Simulation summary

A neutral O vacancy (3-fold site) in CaBi2SnO6 in R3 (40-atom cell, from the pure elements) was studied in PBEsol, where its formation energy E_f equals 3.72 eV.
A neutral vacancy on the C sublattice (site 1 of 2) in Hf8C3N3 in P-1, No. 2 (28-atom supercell, referenced to the pure elements) was studied in PBEsol, where its formation energy E_f equals 1.67 eV.
Within SOGGA, a neutral I self-interstitial in Tl3In2I5 in C2/m, No. 12 (30-atom supercell, referenced to the pure elements) (remark: doubtful: it includes the strain energy of another functional's geometry) is found to have a formation energy E_f of -0.02 eV.
A neutral vacancy on the N sublattice (next to 2 Al and 4 Sc) in YSc3Al2N6 in C2/m, No. 12 (36-atom supercell, referenced to the pure elements) was studied in HSE06 (remark: doubtful: it includes the strain energy of another functional's geometry), where its formation energy E_f equals 3.78 eV.
Neutral Nb on the Zr site (next to 1 C and 5 N) in Zr5NbCN5 in P4/mmm, No. 123 (48-atom supercell, referenced to the pure elements) was studied in r2SCAN+D3(BJ), where its formation energy E_f equals 1.57 eV.
Within PET-OMat-S (machine-learned potential), neutral As on the B site (next to 1 P) in B6P3AsSb2 in Cm, No. 8 (36-atom supercell, referenced to the pure elements) is found to have a formation energy E_f of 2.85 eV.
Within rev-vdW-DF2, neutral Se on the Te site (site 2 of 3) in ordered GaTe0.375Se0.625 in Pm, No. 6 (32-atom supercell, referenced to the pure elements) (remark: doubtful: it includes the strain energy of another functional's geometry) is found to have a formation energy E_f of -0.69 eV.
Within r²SCAN, a neutral Al vacancy (3-fold site) in Ba4SrGaAl5 in P-6m2 (33-atom cell, from the pure elements) is found to have a formation energy E_f of 1.10 eV.
Within r2SCAN+rVV10, neutral Al on the La site in La3VAlS7 in P6_3, No. 173 (24-atom supercell, referenced to the pure elements) (remark: not the ground state; doubtful: it includes the strain energy of another functional's geometry) is found to have a formation energy E_f of 4.89 eV.
A neutral vacancy on the Nb sublattice in Ba2AlNbO6 in P4/mmm, No. 123 (40-atom supercell, referenced to the pure elements) was studied in r²SCAN, where its formation energy E_f equals 15.28 eV.
Within PBEsol, a neutral vacancy on the Ni sublattice (site 2 of 2) in CuNi2TeO6 in R3, No. 146 (40-atom supercell, referenced to the pure elements) is found to have a formation energy E_f of 0.78 eV.
Within rVV10, a neutral vacancy on the Te sublattice (next to 3 Ta) in HfTaS2Te2 in P3m1, No. 156 (24-atom supercell, referenced to the pure elements) is found to have a formation energy E_f of 1.50 eV.
Within optB88-vdW, neutral Ge on the Si site (site 5 of 7) in GeSi7C7Sn in Cm, No. 8 (48-atom supercell, referenced to the pure elements) (remark: doubtful: it includes the strain energy of another functional's geometry) is found to have a formation energy E_f of 1.25 eV.
A neutral vacancy on the Ta sublattice in TaS2H in R3m, No. 160 (28-atom supercell, referenced to the pure elements) was studied in r2SCAN+D3(BJ), where its formation energy E_f equals 10.26 eV.
Within r2SCAN+SOC, a neutral V-on-Sn antisite in V3Sn in P4/mmm (32-atom cell, V-rich) (remark: doubtful: it includes the strain energy of another functional's geometry) is found to have a formation energy E_f of 0.29 eV.
Neutral Zr on the Hf site (site 2 of 2) in Hf4ZrTiN6 in P3, No. 143 (36-atom supercell, referenced to the pure elements) was studied in PET-MAD-S 1.6 (machine-learned potential), where its formation energy E_f equals -0.12 eV.
Within GAM, a neutral Ca self-interstitial in Ca2MgPd3Sb4 in P-4m2, No. 115 (30-atom supercell, referenced to the pure elements) (remark: doubtful: it includes the strain energy of another functional's geometry) is found to have a formation energy E_f of 1.20 eV.
Within r2SCAN+SOC, neutral Ag on the Sn site in Ag7Sn in Fm-3m, No. 225 (in the silver-rich limit, using a cell of 32 atoms) (remark: doubtful: it includes the strain energy of another functional's geometry) is found to have a formation energy E_f of 0.04 eV.
Within MACE-MPA-0 (machine-learned potential), a neutral Pt interstitial in Sr2HfPtO6 in C2/m (30-atom cell, from the pure elements) is found to have a formation energy E_f of 4.65 eV.
Within r²SCAN, a neutral Rh vacancy (14-fold site) in Mg2VRh5B2 in P4/mbm (40-atom cell, from the pure elements) (remark: doubtful: a label or description may not fit the structure that was computed) is found to have a formation energy E_f of 2.71 eV.
A neutral vacancy on the Nb sublattice (16-fold site) in Be3Nb in R-3m, No. 166 (in the niobium-rich limit, using a cell of 48 atoms) was studied in r2SCAN+D3(BJ)-ATM, where its formation energy E_f equals 3.97 eV.
Within SevenNet-0 (machine-learned potential), a neutral Ni vacancy in Hf2NiSi2 in P4/mbm (30-atom cell, from the pure elements) is found to have a formation energy E_f of 2.43 eV.
Neutral Rh on the Ca site in Ca2Rh3AlSi4 in P-4m2, No. 115 (30-atom supercell, referenced to the pure elements) was studied in PBEsol, where its formation energy E_f equals 1.90 eV.
Within MACE-MPA-0 (machine-learned potential), a neutral Rb vacancy in Rb2PdSSe in Imm2 (35-atom cell, from the pure elements) is found to have a formation energy E_f of 1.60 eV.